Computed values

* monoclinic K6Tl3Hg10VS20 [C2, #5]: r2SCAN mass density 5.25 g/cc, energy above the lowest-energy combination of other phases 33 meV/atom, E_coh 2.59 eV per atom
* YSiTe3 [R-3]: r2SCAN+rVV10 mass density 5.01 g/cc, energy above the lowest-energy combination of other phases 6 meV/atom, E_coh 4.24 eV per atom
* Sc2RuTe2 [I-42d]: r2SCAN mass density 6.34 g/cc, energy above the lowest-energy combination of other phases 145 meV/atom, E_coh 4.77 eV per atom, D(EF) 0.09 per eV per atom
* triclinic MgNiIn4Al4F30 [P-1, #2], ISPIN = 1: r2SCAN+rVV10 mass density 4.33 g/cc, E_coh 4.67 eV per atom
* monoclinic In8Ge7O24(CO4) [Cm, #8]: revTPSS mass density 5.63 g/cc
* rhombohedral RbHf4N5 [R-3m, #166]: r2SCAN mass density 10.88 g/cc, energy above the lowest-energy combination of other phases 28 meV/atom, E_coh 6.69 eV per atom, D(EF) 0.16 per eV per atom
* tetragonal NaSr7Ti8N16 [P4mm, #99]: r2SCAN mass density 4.47 g/cc, energy above the lowest-energy combination of other phases 42 meV/atom, E_coh 5.50 eV per atom, D(EF) 0.29 per eV per atom
* monoclinic V2O5 [P21/m, #11]: r2SCAN+rVV10 mass density 3.54 g/cc, energy above the lowest-energy combination of other phases 47 meV/atom, E_coh 5.90 eV per atom [measured: V2O5 (Pmmn): density 3.36 g/cm³ (293 K), cohesive energy 5.6292 eV per atom (0 K)]
* monoclinic KNa11BiNb3O16 [Cm, #8]: r2SCAN mass density 4.19 g/cc, energy above the lowest-energy combination of other phases 22 meV/atom, E_coh 4.68 eV per atom
* Tb3SbSe3 [I4132]: r2SCAN+rVV10 mass density 6.70 g/cc, energy above the lowest-energy combination of other phases 39 meV/atom
* MgGaAsSe [Pmn21]: PBEsol mass density 4.21 g/cc, energy above the lowest-energy combination of other phases 95 meV/atom
* tetragonal ScMn2Co2Ni2Sb3 [I-4m2, #119]: r2SCAN mass density 7.77 g/cc, energy above the lowest-energy combination of other phases 67 meV/atom, E_coh 4.10 eV per atom, D(EF) 0.30 per eV per atom
* Cs3Al2H3F6 [P63/m]: r2SCAN+rVV10 mass density 2.72 g/cc, energy above the lowest-energy combination of other phases 61 meV/atom, E_coh 4.05 eV per atom
* hexagonal Ti37S40 [P-6m2, #187]: r2SCAN mass density 4.26 g/cc, energy above the lowest-energy combination of other phases 33 meV/atom, E_coh 5.41 eV per atom, D(EF) 0.23 per eV per atom
* monoclinic KSc3In2Se2S4 [C2/m, #12]: r2SCAN+rVV10 mass density 4.09 g/cc, energy above the lowest-energy combination of other phases 50 meV/atom, E_coh 4.69 eV per atom
* monoclinic Cs2HgSnSe4 [C2/c, #15]: r2SCAN+rVV10 mass density 5.27 g/cc, energy above the lowest-energy combination of other phases -12 meV/atom, E_coh 2.98 eV per atom
* tetragonal TaO(PO4): r2SCAN mass density 5.84 g/cc, energy above the lowest-energy combination of other phases 20 meV/atom, E_coh 6.44 eV per atom
* hexagonal BaAgGe [P63/mmc, #194]: r2SCAN mass density 6.09 g/cc, energy above the lowest-energy combination of other phases 59 meV/atom, E_coh 3.38 eV per atom, D(EF) 0.89 per eV per atom
* rhombohedral Y8Co4PdSi4I7 [R3m, #160]: r2SCANh mass density 5.06 g/cc, energy above the lowest-energy combination of other phases 78 meV/atom
* orthorhombic KVN2 [Cmce, #64]: r2SCAN+rVV10 mass density 2.93 g/cc, energy above the lowest-energy combination of other phases 30 meV/atom, E_coh 4.82 eV per atom
* triclinic Mg2Sc2SbN5 [P-1, #2]: r2SCAN+rVV10 mass density 5.03 g/cc, energy above the lowest-energy combination of other phases 46 meV/atom, E_coh 5.10 eV per atom
* monoclinic CsHf2Te3Se [P21/m, #11]: LDA mass density 6.78 g/cc, energy above the lowest-energy combination of other phases 9 meV/atom, D(EF) 0.35 per eV per atom
* CaZr20Nb6N27 [R-3m]: r2SCAN mass density 7.30 g/cc, energy above the lowest-energy combination of other phases 64 meV/atom, E_coh 6.99 eV per atom, D(EF) 0.32 per eV per atom
* orthorhombic PrNiO3 [Pnma, #62]: r2SCAN+U mass density 7.30 g/cc, energy above the lowest-energy combination of other phases -47 meV/atom, D(EF) 0.04 per eV per atom
* triclinic Cu2Ni2VW3O16 [P1, #1]: r2SCAN mass density 7.39 g/cc, E_coh 5.64 eV per atom, D(EF) 0.175 per eV per atom
* trigonal Dy5Cr(BO3)6 [P-3, #147]: r2SCAN mass density 5.98 g/cc, energy above the lowest-energy combination of other phases 41 meV/atom
* trigonal Ni2Ga3 [P-3m1, #164]: r2SCAN mass density 7.98 g/cc, energy above the lowest-energy combination of other phases -36 meV/atom, E_coh 3.99 eV per atom, D(EF) 0.26 per eV per atom
* cubic Cd15SnTe16 [I-43m, #217]: r2SCAN mass density 5.56 g/cc, E_coh 2.26 eV per atom
* rhombohedral LuMg2SbO6 [R-3, #148]: r2SCAN mass density 6.03 g/cc, energy above the lowest-energy combination of other phases 34 meV/atom, E_coh 5.46 eV per atom
* trigonal Sc6TaTe7I7 [P-3, #147]: r2SCAN+D4 mass density 5.27 g/cc
* rhombohedral Th2BCl2 [R-3m, #166]: r2SCAN+rVV10 mass density 7.02 g/cc, energy above the lowest-energy combination of other phases -39 meV/atom, E_coh 5.84 eV per atom, D(EF) 0.36 per eV per atom
* monoclinic Sc9Al4N6 [C2/m, #12]: r2SCAN mass density 3.68 g/cc, energy above the lowest-energy combination of other phases 72 meV/atom, E_coh 5.68 eV per atom, D(EF) 0.33 per eV per atom